DFT (r2SCAN) gives HfNbCN in P2_1/m, no. 11 a density of 10.70 g/cm³ and a mean distance to the nearest neighbour of 2.222 Å. DFT-PBE predicts that Na2YTe2F in Cmmm, no. 65 has a density of 3.906 g/cm³, a mean distance to the nearest neighbour of 2.740 Å, a lattice constant a of 8.371 Å, a lattice constant b of 9.195 Å, a lattice constant c of 4.519 Å and a mean distance from the Y site to its 2 nearest neighbours of 2.259 Å. rev-vdW-DF2 gives TaWS3Se in P3m1 a density of 7.756 g/cm³, a mean distance to the nearest neighbour of 2.467 Å, a lattice constant a of 3.279 Å, a lattice constant c of 12.42 Å and a mean distance from the Ta site to its 6 nearest neighbours of 2.467 Å. DFT (LDA) gives La3YO6 in P3m1, no. 156 a density of 6.703 g/cm³, a mean distance to the nearest neighbour of 2.342 Å, a lattice constant a of 3.823 Å, a lattice constant c of 11.77 Å and a mean distance from the Y site to its 4 nearest neighbours of 2.239 Å. PBE+D3(BJ) gives AlB3P4 in Imm2 a density of 2.247 g/cm³, a mean distance to the nearest neighbour of 1.911 Å, a lattice constant a of 3.339 Å, a lattice constant b of 13.56 Å, a lattice constant c of 5.984 Å and a mean distance from the P site to its first shell of neighbours of 1.913 Å. DFT-PBEsol gives CaSrHf2O6 in P4/mmm, no. 123 a density of 7.123 g/cm³, a mean distance to the nearest neighbour of 2.206 Å, a lattice constant a of 5.764 Å, a lattice constant c of 4.075 Å and a mean distance from the Ca site to its 12 nearest neighbours of 2.877 Å. DFT-PBEsol gives Cs5RbF6 in P-3m1, no. 164 a density of 4.662 g/cm³, a mean distance to the nearest neighbour of 2.940 Å, a lattice constant a of 4.167 Å, a lattice constant c of 20.46 Å and a mean distance from the F site to its 6 nearest neighbours of 2.950 Å. DFT (r2SCAN) predicts that Mg5HgS3Te3 in P3m1, no. 156 has a density of 3.901 g/cm³, a mean distance to the nearest neighbour of 2.578 Å, a lattice constant a of 4.319 Å, a lattice constant c of 21.11 Å and a mean distance from the Mg site to its 4 nearest neighbours of 2.659 Å. DFT-PBEsol predicts that BaPbSn2O6 in Pm, no. 6 has a density of 8.059 g/cm³, a mean distance to the nearest neighbour of 2.166 Å, a lattice constant a of 4.119 Å, a lattice constant b of 5.816 Å, a lattice constant c of 5.832 Å and a β of the conventional cell of 90.28 °. DFT-PBEsol predicts that Cd2MgPb in P63/mmc has a density of 7.333 g/cm³, a mean distance to the nearest neighbour of 2.958 Å, a lattice constant a of 5.167 Å, a lattice constant c of 8.939 Å and a mean distance from the Cd site to its 11 nearest neighbours of 3.268 Å. DFT (r2SCAN) predicts that AlNbO4 in I-4m2, no. 119 has a density of 4.462 g/cm³, a mean distance to the nearest neighbour of 1.924 Å, a lattice constant a of 3.803 Å, a lattice constant c of 9.463 Å and a mean distance from the Al site to its 6 nearest neighbours of 1.926 Å. DFT (r2SCAN) gives cubic LaTiO3 (biaxially strained by -2.4% in the (001) plane) a density of 6.581 g/cm³, a mean distance to the nearest neighbour of 2.097 Å, a shortest distance from La to its first shell of neighbours of 2.716 Å, a longest distance from La to its first shell of neighbours of 2.778 Å and a strain normal to the (001) plane of 1.997 %. DFT-PBEsol gives Sc2Ni2SnSe in R3m, no. 160 a density of 6.413 g/cm³, a mean distance to the nearest neighbour of 2.528 Å, a lattice constant a of 4.209 Å, a lattice constant c of 20.51 Å and a mean distance from the Se site to its 4 nearest neighbours of 2.555 Å. rev-vdW-DF2 gives Si2O3 in Cmcm, no. 63 a density of 3.210 g/cm³, a mean distance to the nearest neighbour of 1.793 Å, a lattice constant a of 2.631 Å, a lattice constant b of 11.64 Å, a lattice constant c of 7.039 Å and a mean distance from the Si site to its first shell of neighbours of 2.126 Å. DFT-PBE predicts that B2 CoFe (-3% [110] uniaxial strain) has a density of 8.403 g/cm³, a mean distance to the nearest neighbour of 2.431 Å, a shortest distance from Fe to its first shell of neighbours of 2.431 Å, a longest distance from Fe to its first shell of neighbours of 2.474 Å and a mean transverse strain of 0.964 %. Experimentally, unstrained CoFe (wairauite, Pm-3m) has a density of 8.23 g/cm³ (calculated from X-ray cell). DFT (r2SCAN) predicts that SnHfO4 in P-421m has a density of 8.126 g/cm³, a mean distance to the nearest neighbour of 2.065 Å, a lattice constant a of 4.792 Å, a lattice constant c of 6.427 Å and a mean distance from the Hf site to its 6 nearest neighbours of 2.079 Å. PBE+D3(BJ) predicts that PbGeAs2 in R3m has a density of 5.946 g/cm³, a mean distance to the nearest neighbour of 2.528 Å, a lattice constant a of 3.978 Å, a lattice constant c of 26.27 Å and a mean distance from the Ge site to its 4 nearest neighbours of 2.506 Å. DFT-PBE predicts that MgCd2Cu3O6 in P3m1 has a density of 5.646 g/cm³, a mean distance to the nearest neighbour of 2.033 Å, a lattice constant a of 3.520 Å, a lattice constant c of 14.69 Å and a mean distance from the Cu site to its 4 nearest neighbours of 2.045 Å. DFT-PBE predicts that CaNi5 in P6/mmm, no. 191 has a density of 6.662 g/cm³, a mean distance to the nearest neighbour of 2.501 Å, a lattice constant a of 4.937 Å, a lattice constant c of 3.938 Å and a mean distance from the Ni site to its first shell of neighbours of 2.443 Å. In the lab, CaNi5 (P6/mmm) shows a density of 6.5 g/cm³ and a = 4.96 Å (hP6). DFT-PBEsol gives Sr2Sn2Se3Te3 in Cm, no. 8 a density of 5.472 g/cm³, a mean distance to the nearest neighbour of 2.844 Å, a lattice constant a of 16.24 Å, a lattice constant b of 5.236 Å, a lattice constant c of 7.493 Å and a β of the conventional cell of 100.5 °. DFT-PBE predicts that GaAlSb2 in P3m1, no. 156 has a density of 4.713 g/cm³, a mean distance to the nearest neighbour of 2.687 Å, a lattice constant a of 4.380 Å, a lattice constant c of 21.65 Å and a mean distance from the Sb site to its 4 nearest neighbours of 2.690 Å. DFT-PBE gives RuNiCuAl2 in I4mm, no. 107 a density of 7.019 g/cm³, a mean distance to the nearest neighbour of 2.483 Å, a lattice constant a of 3.109 Å, a lattice constant c of 13.57 Å and a mean distance from the Cu site to its 14 nearest neighbours of 2.757 Å. DFT-PBEsol predicts that GeSiC2 in R3m, no. 160 has a density of 4.621 g/cm³, a mean distance to the nearest neighbour of 1.909 Å, a lattice constant a of 3.164 Å, a lattice constant c of 15.51 Å and a mean distance from the Ge site to its 4 nearest neighbours of 1.965 Å. DFT-PBEsol predicts that Sr2TiNbO6 in P4/mmm has a density of 5.501 g/cm³, a mean distance to the nearest neighbour of 2.124 Å, a lattice constant a of 3.963 Å, a lattice constant c of 7.919 Å and a mean distance from the Sr site to its 12 nearest neighbours of 2.803 Å.